magnesium orthovanadate [#64], ε_biax = +0.5% in the (001) plane by GAM → E_strain 0.179 meV per atom, average in-plane stress (tensile positive) 0.903 GPa
Ir2Te [#194] by r2SCAN+rVV10 → average volume per atom 18.4 Å³/atom
TiSi [Fm-3m] by DFT (PBEsol) → electronic DOS in a window of about ±0.4 eV centered on the Fermi energy 0.362 states/eV per atom, highest Γ-point phonon frequency of the simulation cell 410.8 cm-1
TiPd2 [Immm] by r2SCAN meta-GGA → ρ 9.474 g/cc, mean NN distance 2.678 Å, length of lattice vector a 3.084 Å, unit cell dimension b 3.422 Å, c-axis lattice parameter 8.659 Å, mean distance d_avg of the 12 nearest atoms from the Ti site 2.793 Å